{"formula": "monoclinic Al2As6Ga3In", "sg": "Cm", "xc": "r²SCAN", "excess enthalpy over a mechanical mixture of Cm InGaAs2 and Cm AlGaAs2 [meV/atom]": 3.855}